CaB2NbO6 in R-3, rhombohedral, neutral missing Nb atom (v_Nb), 40 atoms per supercell / r2SCAN-L / density of electronic states g(E) within roughly 0.4 eV on either side of the Fermi level 0.294 states/eV per atom
MnPt6Ni5 in P2/m / r²SCAN (remark: doubtful: it includes the strain energy of another functional's geometry) / formation energy from the elements -0.2 eV/atom
ruthenium iron silicide (RuFeSi) in Cmcm, orthorhombic / TM / density of electronic states g(E) within roughly 0.4 eV on either side of the Fermi level 0.827 states/eV per atom / spin polarization around the Fermi energy -18.34 % / largest single-site spin moment (m_max) 1.913 Bohr magnetons
La-Co-Pd compound La6Co2Pd, thin film exposing the (11-20) face, approximately 14 Å in thickness, {10-10}-oriented in the parent hexagonal frame, yttrium in place of the outermost lanthanum / MVS / vacuum work function 2.8 eV
ordered In0.25Ga0.75P in Amm2, orthorhombic, In-site Cd (Cd_In), sublattice concentration 1/4 / r²SCAN / calculated width of the largest electronic gap close to E_F 1.324 eV / calculated gap between the highest occupied and lowest unoccupied levels 0.000 eV
vanadium tin sulfide (VSnS4) in C2/m, monoclinic / rVV10 / density of electronic states g(E) within roughly 0.4 eV on either side of the Fermi level 0.508 states/eV per atom / spin polarization around the Fermi energy 47.90 % / largest single-site spin moment (m_max) 0.741 Bohr magnetons
ordered Hf1.5Zr0.5Mn in P4/mmm, tetragonal, neutral Mn-on-Hf antisite (Mn_Hf) (14-fold site), 24 atoms per supercell / GGA-PBEsol (remark: doubtful) / density of electronic states g(E) within roughly 0.4 eV on either side of the Fermi level 1.220 states/eV per atom / spin polarization around the Fermi energy -23.85 % / total spin moment per cell 1.305 Bohr magnetons / largest single-site spin moment (m_max) 2.707 Bohr magnetons
Ta-Ir compound Ta4Ir in I4/m, tetragonal, (100) surface plane, thickness t = 10.7 Å / GGA-PBEsol / density of electronic states g(E) within roughly 0.2 eV on either side of the Fermi level 0.930 states/eV per atom
Pt3Ge2 in Cmcm, As substituting for Ge (7-fold site), 1 in 12 / BEEF-vdW / density of electronic states g(E) within roughly 0.4 eV on either side of the Fermi level 0.391 states/eV per atom
beryllium zinc telluride (Be2ZnTe3) in Cc, monoclinic / HISS+SOC / calculated E_g (direct) 3.226 eV
Co-Pt-Ni-Al compound Co2PtNi3Al6 in P2/m, monoclinic, (100) surface plane, thickness t = 12.2 Å / r²SCAN / mean nearest-neighbour distance 2.471 Å / separation of the film's two opposite outermost atomic planes 10.56 Å / shortest interatomic distance 2.420 Å
Pt2TeSCl4 in P1, triclinic / rev-vdW-DF2 / formation energy from the elements -0.5 eV/atom
titanium tin sulfide (TiSn2S6) in P-31m, trigonal / r2SCAN+D3(BJ) / unit cell dimension a 6.239 Å / lattice parameter c 5.868 Å
wolframite-type GaNbO4 / EV93 (remark: doubtful) / hole effective mass m_h* harmonically averaged over directions 2.321 m_e
indium aluminum telluride (InAlTe3) in R3m, rhombohedral, Al-site Ga (Ga_Al), sublattice concentration 1/7 / r2SCAN+rVV10 / substitution energy E_sub 0.0 eV
barium palladium zinc arsenide (Ba2Pd4ZnAs3) in P-4m2, tetragonal, neutral As-on-Pd antisite (As_Pd) (site 1 of 3), 30-atom supercell, referenced to the pure elements / GGA-PBEsol / defect formation energy 1.1 eV
Mn5Si in P4/mmm / r²SCAN (remark: doubtful: it relaxed to a cell whose proportions differ from the given one's by over 8%) / volume 14 Å³ per atom
vanadium tantalum niobium carbide (VTa2NbC4) in R3m, rhombohedral, (11-20) surface plane, thickness t = 7.7 Å / r²SCAN / density of electronic states g(E) within roughly 0.2 eV on either side of the Fermi level 0.423 states/eV per atom
In3Ga3STe5 in Cm, monoclinic / HSE06+D3(BJ) / calculated E_g 1.3 eV
Hf-Zr-Al compound Hf2Zr2Al3 in P6/mmm, hexagonal / MS-B86bl / density of electronic states g(E) within roughly 0.4 eV on either side of the Fermi level 0.564 states/eV per atom
ordered TiNiGe0.5Si0.5 in Pmc21, orthorhombic / r2SCAN+rVV10 / density of electronic states g(E) within roughly 0.4 eV on either side of the Fermi level 0.477 states/eV per atom
strontium nickel silicide (SrNi2Si2) in I4/mmm, tetragonal / HSE (remark: doubtful: it includes the strain energy of another functional's geometry) / formation energy from the elements -0.5 eV/atom
cesium palladium hydride (Cs2PdH4) in P42/mnm, tetragonal, (100) surface plane, thickness t = 6.1 Å / HSE / E_vac − E_VBM 4.8 eV
indium aluminum arsenide (In2AlAs3) in Cmc21, orthorhombic, (110) surface plane, thickness t = 4.1 Å / HSE / E_vac − E_CBM 3.2 eV
W-Al compound WAl5 in P6322, hexagonal, Al-site Nb (Nb_Al) (site 3 of 3), sublattice concentration 1/30 / HSE (remark: doubtful: it includes the strain energy of another functional's geometry) / substitution energy E_sub 0.5 eV
Ga6AlAsSb6 in Imm2, orthorhombic, Sb-site Te (Te_Sb) (site 3 of 3), sublattice concentration 1/12 / LDA (remark: doubtful: it includes the strain energy of another functional's geometry) / substitution energy E_sub 0.3 eV
lutetium scandium iridium oxide (LuSc5IrO12) in P1, triclinic / r²SCAN / formation energy from the elements -3.2 eV/atom
Ag2CuPSe4 in I-4, tetragonal, P-site Si (Si_P), sublattice concentration 1/5 / HSE (remark: doubtful: it includes the strain energy of another functional's geometry) / substitution energy E_sub -0.5 eV
cesium sodium mercury telluride (CsNaHgTe2) in I-4m2, tetragonal, (100) surface plane, thickness t = 9.5 Å / HSE / calculated E_g 1.4 eV
Pd in R-3m, rhombohedral, (0001) surface plane, thickness t = 4.5 Å / HSE / density of electronic states g(E) within roughly 0.2 eV on either side of the Fermi level 1.346 states/eV per atom
KH2N in P21212, orthorhombic, neutral missing N atom (v_N), 32 atoms per supercell / r²SCAN / total spin moment per cell 0.969 Bohr magnetons / largest single-site spin moment (m_max) 0.022 Bohr magnetons
Mn-Ni-Zn compound MnNi2Zn in Fm-3m, cubic, neutral missing Ni atom (v_Ni), 32-atom supercell, referenced to the pure elements / SOGGA (remark: doubtful: it includes the strain energy of another functional's geometry) / defect formation energy 1.4 eV